Task: estimate the optB88-vdW//r2SCAN+rVV10 result for bis(cyclopentadienyl)nickel adsorbed on a full inhibitor layer of (dimethylamino)trimethylsilane (bound by SiMe3(NMe2) + H* → SiC3H9* + C2H7N; 2.8 per nm²) on amorphous SiO2 with 4.1 OH/nm² (1.45 nm² surface unit cell) (remark: not checked against measurements; one patch of a glass that a learned potential made; the slab has a lower form).
Answer: molecular adsorption energy (negative if bound) -0.75 eV

Q: What does r2SCAN+rVV10 give for tris(cyclopentadienyl)lanthanum adsorbed on a full inhibitor layer of butanethiol (bound by BuSH + OH* → C4H9S* + H2O; 3.3 per nm²) on amorphous HfO2 with 6.7 OH/nm² (1.19 nm² surface unit cell) (remark: not checked against measurements; includes a rearrangement of the surface; one patch of a glass that a learned potential made)?
A: The molecular adsorption energy (negative if bound) is -1.20 eV.

Task: estimate the r2SCAN+rVV10 result for bis(ethylcyclopentadienyl)ruthenium adsorbed on a full inhibitor layer of p-toluidine (bound by toluidine → C7H8N* + ½ H2; 4.0 per nm²), less one molecule per cell, on bare copper(111) (1.48 nm² surface unit cell) (remark: not checked against measurements).
Answer: molecular adsorption energy (negative if bound) -0.82 eV

Q: What does rev-vdW-DF2//r2SCAN+rVV10 give for MoCl5 adsorbed on a full inhibitor layer of 1-octanethiol (bound by OctSH → C8H17S* + ½ H2; 6.1 per nm²), less one molecule per cell, on bare tungsten(110) (1.48 nm² surface unit cell) (remark: not checked against measurements; it binds more strongly between the inhibitors; the adsorbed precursor is ionized, so this holds only at about one per cell)?
A: The molecular adsorption energy (negative if bound) is -0.99 eV.